{"compound": "a-In–Ga–Zn–O with cation ratio In:Ga:Zn = 2:1:1", "system": "O atom (bonded to 3 In and 1 Zn; 3.59 Å from the defect) at an O vacancy (charge 0; the missing O was bonded to 2 In and 2 Zn; nearest metals Zn at 1.6 Å, Zn at 1.9 Å, In at 2.1 Å, In at 2.5 Å and Ga at 3.4 Å)", "method": "DFT-r2SCAN", "remark": "such values missed their lab check; a learned potential made the glass", "quadrupole coupling C_Q of ¹⁷O [MHz]": 3.71, "field-gradient asymmetry η": 0.17}
{"compound": "low-density a-InGaZnO4 model with ρ = 5.53 g·cm⁻³", "system": "O atom (of a hydroxyl; neighbours Ga at 1.93 Å (which has 4 O), In at 2.22 Å (5 O); H at 0.974 Å; 0.97 Å from the defect) at interstitial H (charge -1; as a hydroxyl; nearest metals In at 2.6 Å, Ga at 2.6 Å, Ga at 3.1 Å, In at 3.3 Å and Ga at 3.4 Å)", "method": "r2SCAN ΔSCF", "remark": "a learned potential made the glass; metals trap two of the electrons, and in HSE06 such forms are almost never as stable as charge +1; without the cell's charged background, about 0.2 eV higher per unit of positive charge", "core-level O 1s binding-energy shift (relative to its element's mean in the defect-free film) [eV]": 2.04}
{"compound": "YTe2", "space_group": "P4/nmm", "system": "r2SCAN structure", "method": "DFT-r2SCAN", "remark": "without dispersion, so weakly bound layers or chains may lie too far apart", "product ρλ of resistivity and mean free path (constant mean free path, along a) [×10⁻¹⁶ Ω m²]": 18.4, "product ρλ of resistivity and mean free path (constant mean free path, along c) [×10⁻¹⁶ Ω m²]": 8060, "product ρλ of resistivity and mean free path (constant mean free path, from the conductivity's mean over directions) [×10⁻¹⁶ Ω m²]": 27.6}
{"compound": "amorphous ternary oxide containing indium and gallium in a mole ratio of 3 to 1", "system": "O atom (bonded to 2 In and 1 Ga; 3.04 Å from the defect) at an O vacancy holding one H (charge +1; as H on metal; the missing O was bonded to 1 In and 2 Ga; nearest metals Ga at 1.8 Å, Ga at 2.2 Å, In at 2.3 Å, In at 3.2 Å and Ga at 3.2 Å)", "method": "LAK on r2SCAN geometries", "remark": "such values missed their lab check; a learned potential made the glass", "quadrupole coupling C_Q of ¹⁷O [MHz]": 4.80}
{"compound": "H-terminated Si(110) (one H per surface Si atom)", "system": "recoil ejection of H from the surface, topmost H, bonded to 1 surface Si atom, initial velocity along the outward normal, 1.25 nm² supercell, T = 0 K", "method": "r2SCAN molecular dynamics", "remark": "this method missed its lab check on differences between elements' cohesive energies; from the kinematics of one elastic head-on hit from behind, so not a sputtering threshold", "minimum He ion energy to give the threshold recoil [eV]": 5.74, "minimum Ne ion energy to give the threshold recoil [eV]": 20.3, "minimum Ar ion energy to give the threshold recoil [eV]": 38.4, "minimum Kr ion energy to give the threshold recoil [eV]": 78.5, "minimum Xe ion energy to give the threshold recoil [eV]": 122, "minimum electron energy to give the threshold recoil [keV]": 1.69}
{"compound": "free-standing (-111) slab of monoclinic (P21/c) HfO2 with 8 cation layers", "system": "bare surfaces", "method": "r2SCAN+rVV10", "remark": "the same calculation in HSE06 missed its lab check; the k-mesh can miss a band edge", "ionisation energy (from the bulk band edge, mean of both faces) [eV]": 7.29}
{"compound": "an extra Tl atom in organosilicate glass (SiCOH) with two methyl groups to three Si", "system": "Fermi level at mid-gap", "method": "r2SCAN+rVV10 on r2SCAN geometries", "remark": "not checked against measurements; the glass is a bond-switching model", "most stable charge state [e]": 1}
{"compound": "low quartz (SiO2)", "system": "Al incorporated on the Si sublattice complexed with an O vacancy defect, charge -1, atom: Al with 3 O at 1.73 to 1.75 Å and 1 Si at 2.51 Å, part of the defect", "method": "r2SCAN ΔSCF", "remark": "such values missed their lab check, which had only other elements", "core-level Al 2p binding-energy shift (relative to Al on Si's site at charge -1) [eV]": -0.13, "initial-state part of the Al 2p shift (relative to Al on Si's site at charge -1) [eV]": 0.28, "final-state (screening) part of the Al 2p shift (relative to Al on Si's site at charge -1) [eV]": -0.41}
{"compound": "fluorite-type PtSn2", "space_group": "Fm-3m", "method": "RPBE + Boltzmann transport with electron-phonon scattering", "remark": "the same calculation in r2SCAN missed its lab check", "phonon-limited resistivity at 295 K [μΩ cm]": 12.8, "electron mean free path at 295 K, as ρλ over the phonon-limited resistivity [nm]": 10.9}
{"compound": "Co(CH3N(CH3)CH2CHN(CH3)CH3)Cl2(a) → CoCl2(a) + CH3N(CH3)CH2CHN(CH3)CH3(a) on cobalt (0001)", "method": "harmonic transition-state theory on rev-vdW-DF2", "remark": "this method missed its lab check on barriers; a reactant or product has no intact minimum", "log10 of the backward rate constant in s⁻¹ (300 °C, per site at unit coverages)": 4.9}
{"compound": "alpha-GaN", "system": "Sn incorporated on the Ga sublattice complexed with a Ga vacancy defect, spin-polarized, total moment 2 μB at charge state 0 and 1 μB at charge state -1", "method": "DFT-HSE06", "remark": "such energies were too low in their lab check", "vertical emission energy if radiative (electron capture at charge 0) [eV]": 1.10, "vertical photoionization energy (electron release from charge -1) [eV]": 2.27, "vertical emission energy if radiative (hole capture at charge -1) [eV]": 0.94, "vertical photoionization energy (hole release from charge 0) [eV]": 2.11}
{"compound": "gaseous SrMe", "system": "name: methylstrontium", "method": "ωB97X-D3(BJ)", "Hirshfeld charge on the Sr atom [e]": 0.47, "Hirshfeld charge on the methyl ligand [e]": -0.47, "Hirshfeld spin population on the Sr atom": 0.94, "Hirshfeld spin population on the methyl ligand": 0.06}
{"compound": "surface reaction cyclo[C(CC)CCHCHCHCH](ads) → cyclo[C(CC)CCCHCHCH](ads) + H(ads) on Ru(10-15)", "method": "RPBE//rev-vdW-DF2", "activation barrier from the adsorbed reactant [eV]": 0.69}
{"compound": "second intermediate in the aqueous cleavage of the Si-N bond of SiCl(OH)2-NHSiH3 (a cluster model of nitride with leftover Cl) by H3PO4", "system": "3 further explicit waters, etchant at 1 mol/L, associative path; at this point: adduct", "method": "ωB97M-V/SMD//B3LYP-D4", "Si-N Wiberg bond order (bond to the leaving group)": 0.43, "intrinsic atomic orbital charge on the central Si [e]": 1.75, "intrinsic atomic orbital charge on the leaving N [e]": -0.93}
{"compound": "the gas-phase dissociative electron attachment e⁻ + CF2=CFCH=CH2 → CH2CHCFCF⁻ + F", "system": "parent molecule: 1,1,2-trifluoro-1,3-butadiene", "method": "CCSD(T)//ωB97X-D3(BJ)", "remark": "not checked against measurements", "thermochemical threshold energy at 0 K [eV]": 3.15}
{"compound": "gas-phase DEA reaction TiCl3(NCO) + e⁻ → TiCl2(NCO)⁻ + Cl", "method": "B2GP-PLYP-D3(BJ)//ωB97X-D3(BJ)", "remark": "not checked against measurements", "thermochemical threshold energy at 0 K [eV]": 2.01}